Calculated properties

[PBEsol] tetragonal ordered Sc0.6Ga0.4N in No. 119, under biaxial strain of -3.6% in the (001) plane, other dimensions fixed: m_e* = 0.82 mₑ
[HSE06] triclinic Cs2Sb2Se3Te in No. 1: cell volume per atom = 44.2 Å^3/atom
[PBEsol] AuAgGa2 in Cmcm: E_f = -0.11 eV atom⁻¹
[PBEsol+D3(BJ)] trigonal Ba2PbS3 in No. 164 (remark: doubtful): harmonic average of the effective mass of holes over crystal directions = 0.721 mₑ
[HSE06] monoclinic Cd3S4Se2Sn3 in No. 12: calculated direct band gap = 1.042 eV
[PBE0@PBE] trigonal AlB5N6 in No. 156, -2.4% (10-10) biaxial strain: calculated bandgap = 5.46 eV
[r2SCAN+rVV10] triclinic C10HgMn2O10 in No. 2, +1.5% (010) biaxial strain: maximum distance from O to its first-shell neighbors = 1.148 Å, perpendicular strain ε_⊥ along the (010) normal = -0.967 %
[r2SCAN] trigonal HfN2O8Sr in No. 147: onset energy of strong light absorption (abs. coeff. 10/μm) = 4.667 eV, 589 nm reflectivity = 9.598 %, optical constant n at 589 nm = 1.898, k at 589 nm = 0.000, optical constant n at 193 nm = 2.283, k at 193 nm = 0.675
[r2SCAN] monoclinic ordered PtSn0.5Si0.5 in No. 11: cell volume per atom = 18.0 Å^3/atom
[PET-OMat-S (machine-learned potential)] orthorhombic Fe3InPt4 in No. 47: E_f = -0.25 eV atom⁻¹
[HSE06] trigonal Mg2S4Si in No. 164, -2% [11-20] uniaxial strain: m_e* = 0.33 mₑ
[vdW-DF-cx] orthorhombic BaPdSn2 in No. 63: density of states N(E) averaged over approximately E_F ± 0.2 eV = 0.550 states/eV per atom
[PET-MAD-S 1.6 (machine-learned potential)] tetragonal TaW5Zr4 in No. 123: Hill-averaged shear modulus G_H = 28.84 GPa, isotropic Young's modulus in the Voigt–Reuss–Hill (VRH) scheme = 80.85 GPa, C11 = 166.9 GPa, C12 = 148.6 GPa, C13 = 98.90 GPa, C33 = 208.6 GPa
[HSE06] triclinic gallium vanadate in No. 1, in the GaNbO4 lattice: calculated bandgap = 2.98 eV
[r2SCAN+D3(BJ)] C4H9Cl2F3O3PTeSb in P21/c: lowest ω_opt(Γ) (< 0 if imaginary) = 31.45 cm⁻¹
[SevenNet-l3i5 (machine-learned potential)] trigonal C2NbSi in No. 156: E_f = 0.01 eV atom⁻¹
[PET-OMat-S+D3(BJ) (machine-learned potential)] 1T-platinum disulfide, +1.12% [1-100]/[0001] shear strain (remark: doubtful: it relaxed to a cell whose proportions differ from the given one's by over 8%): energy difference ΔE with respect to the unstrained lattice = 0.241 meV atom⁻¹, stress in shear = 0.411 GPa
[rVV10] orthorhombic AlCuNi in No. 74, P = 6 GPa: cell volume per atom = 12.4 Å^3/atom
[PBEsol] TiTaFePt in F-43m: E_f = -0.37 eV atom⁻¹
[PBEsol] Sn3GeO8 in Immm, -1.6% biaxial strain in the (001) plane: median optical transition energy = 8.889 eV, energy difference ΔE with respect to the unstrained lattice = 11.27 meV atom⁻¹, mean in-plane stress σ_∥ (positive = tensile) = -9.694 GPa
[r2SCAN] tetragonal Co4GaNi3 in No. 139, -0.5% (001) biaxial strain: density of states N(E) averaged over approximately E_F ± 0.2 eV = 0.800 states/eV per atom, spin polarisation in the vicinity of the Fermi level = -63.74 %, largest local magnetic moment (spin contribution) = 1.838 Bohr magnetons
[SevenNet-0 (machine-learned potential)] trigonal Al3BN3Sb in No. 156 (remark: doubtful: it includes the strain energy of another functional's geometry): E_f = -0.62 eV atom⁻¹
[PET-OMAD-S (machine-learned potential)] orthorhombic Pb4SSe2Te in No. 22, +1.5% (110) biaxial strain: energy difference ΔE with respect to the unstrained lattice = 3.234 meV atom⁻¹, mean in-plane stress σ_∥ (positive = tensile) = 1.159 GPa
[PBEsol] trigonal Co5Fe2Ni3 in No. 156: density of states N(E) averaged over approximately E_F ± 0.2 eV = 1.053 states/eV per atom, spin polarisation in the vicinity of the Fermi level = -54.40 %, largest local magnetic moment (spin contribution) = 2.248 Bohr magnetons